- MgNiRh2C [P4/mmm, tetragonal]: r²SCAN reflectance at 450 nm 51 %, reflectance at 550 nm 60 %, reflectance at 633 nm 63 %, reflectance at 650 nm 63 %
- TaAu8 [I4/mmm]: r²SCAN reflectance at 450 nm 50 %, reflectance at 550 nm 60 %, reflectance at 633 nm 67 %, reflectance at 650 nm 69 %
- Heusler LiNi2Ge [Fm-3m]: r²SCAN reflectance at 450 nm 40 %, reflectance at 550 nm 49 %, reflectance at 633 nm 52 %, reflectance at 650 nm 53 %
- Y4CuAg [P4/mmm, tetragonal]: r²SCAN reflectance at 450 nm 46 %, reflectance at 550 nm 50 %, reflectance at 633 nm 52 %, reflectance at 650 nm 55 %
- Hf3Ru2Cu [P4/mmm, tetragonal]: r²SCAN reflectance at 450 nm 46 %, reflectance at 550 nm 50 %, reflectance at 633 nm 53 %, reflectance at 650 nm 54 %
- Ba3Rh7Zn2 [R-3m, rhombohedral]: r²SCAN reflectance at 450 nm 53 %, reflectance at 550 nm 56 %, reflectance at 633 nm 60 %, reflectance at 650 nm 60 %
- TiFeCo2 [P4/mmm, tetragonal]: r²SCAN reflectance at 450 nm 56 %, reflectance at 550 nm 55 %, reflectance at 633 nm 56 %, reflectance at 650 nm 57 %
- Pd5PtSb2 [Pbam, orthorhombic]: r²SCAN reflectance at 450 nm 60 %, reflectance at 550 nm 66 %, reflectance at 633 nm 62 %, reflectance at 650 nm 61 %
- Pt5InSb [P4/mmm, tetragonal]: r²SCAN reflectance at 450 nm 63 %, reflectance at 550 nm 68 %, reflectance at 633 nm 66 %, reflectance at 650 nm 66 %
- ZrPd2Al5 [I4/mmm, tetragonal]: r²SCAN reflectance at 450 nm 53 %, reflectance at 550 nm 56 %, reflectance at 633 nm 56 %, reflectance at 650 nm 56 %
- Zn5Ga3 [I-4m2, tetragonal]: r²SCAN reflectance at 450 nm 88 %, reflectance at 550 nm 82 %, reflectance at 633 nm 84 %, reflectance at 650 nm 85 %
- CaSc2Cu9 [R-3m, rhombohedral]: r²SCAN reflectance at 450 nm 51 %, reflectance at 550 nm 63 %, reflectance at 633 nm 68 %, reflectance at 650 nm 69 %
- Ca3Pt2Bi3 [Cmcm]: r2SCAN+rVV10 reflectance at 450 nm 45 %, reflectance at 550 nm 43 %, reflectance at 633 nm 47 %, reflectance at 650 nm 48 %
- HfCu4Zn8 [I4/mmm]: r²SCAN reflectance at 450 nm 48 %, reflectance at 550 nm 57 %, reflectance at 633 nm 69 %, reflectance at 650 nm 69 %
- Y2PdAu3 [Pmm2, orthorhombic]: r²SCAN reflectance at 450 nm 38 %, reflectance at 550 nm 46 %, reflectance at 633 nm 52 %, reflectance at 650 nm 53 %
- Co4Al11 [P-1, triclinic]: r²SCAN reflectance at 450 nm 50 %, reflectance at 550 nm 50 %, reflectance at 633 nm 51 %, reflectance at 650 nm 51 %
- Ag6Au2Ga [C2/m]: r²SCAN reflectance at 450 nm 69 %, reflectance at 550 nm 75 %, reflectance at 633 nm 80 %, reflectance at 650 nm 81 %
- Y4GePS2 [P2/m]: r²SCAN reflectance at 450 nm 29 %, reflectance at 550 nm 30 %, reflectance at 633 nm 31 %, reflectance at 650 nm 32 %
- Yb2ScSbO6 [P2_1/c, monoclinic]: r²SCAN reflectance at 450 nm 11 %, reflectance at 550 nm 3 %, reflectance at 633 nm 21 %, reflectance at 650 nm 24 %
- Zr2Ni2As3 [C2/m]: r²SCAN reflectance at 450 nm 45 %, reflectance at 550 nm 47 %, reflectance at 633 nm 49 %, reflectance at 650 nm 49 %
- Au5In6 [C2/m, monoclinic]: r²SCAN reflectance at 450 nm 79 %, reflectance at 550 nm 78 %, reflectance at 633 nm 79 %, reflectance at 650 nm 79 %
- Ag6InSb [P4/mmm, tetragonal]: r²SCAN reflectance at 450 nm 65 %, reflectance at 550 nm 61 %, reflectance at 633 nm 68 %, reflectance at 650 nm 69 %
- MgZrAu2 [P4/mmm, tetragonal]: r²SCAN reflectance at 450 nm 46 %, reflectance at 550 nm 52 %, reflectance at 633 nm 55 %, reflectance at 650 nm 57 %
- MgRh2Si [P4/mmm, tetragonal]: r²SCAN reflectance at 450 nm 47 %, reflectance at 550 nm 50 %, reflectance at 633 nm 53 %, reflectance at 650 nm 53 %